Computed values

Task: estimate the r2SCAN + T-matrix and Boltzmann transport result for a tungsten dopant on a silicon site (W_Si) in 4H-silicon carbide (4H, Si(k) site, charge state +1, 1 unpaired electron, free-carrier scattering neglected, defect concentration 1×10²⁰ cm⁻³, directionally averaged) (remark: this method missed its lab check on dopants that give free carriers; the defect's scattering is probably a little low; leaves out scattering by the defect's spin or reorientation; rough, as its electronic state depends on the k-points).
Answer: phonon thermal conductivity at 300 K with defect-induced force-constant changes but no mass difference 234 W/m·K

Task: estimate the HSE06 (partly with r2SCAN force constants) + T-matrix and Boltzmann transport result for interstitial As in zinc-blende BP (F-43m) (charge +1, no free-carrier scattering, 1e20 defects/cm³) (remark: the same calculation in r2SCAN missed its lab check on dopants that give free carriers; from a small supercell, whose images affect the defect strongly).
Answer: lattice thermal conductivity at 300 K with a boundary scattering length of 20 nm 25.1 W/m·K, lattice thermal conductivity at 300 K with a boundary scattering length of 100 nm 49.4 W/m·K and lattice thermal conductivity at 300 K with a boundary scattering length of 1000 nm 71.8 W/m·K

Task: estimate the HSE06 (partly with r2SCAN force constants) + T-matrix and Boltzmann transport result for an arsenic dopant on an indium site (As_In) in ZnInGaO4 (indium gallium zinc oxide) (#160) (ordered approximant, net defect charge +2 e, 1×10²⁶ defects/m³, e-ph scattering omitted) (remark: the same calculation in r2SCAN missed its lab check on dopants that give free carriers; the defect's scattering is probably a little low; the real, disordered material conducts heat much less well).
Answer: κph(300 K) along c 15.4 W/m·K

Task: estimate the r2SCAN + T-matrix and Boltzmann transport result for selenium on a lattice site (Se_C) in C (carbon) (#227) (q = +1, 1 unpaired spin, without phonon-carrier scattering) (remark: this method missed its lab check on dopants that give free carriers; leaves out scattering by the defect's spin or reorientation; rough, as it's largely extrapolated to long waves).
Answer: κph (T = 300 K, n_def = 1 × 10²¹ cm⁻³) 103 W/m·K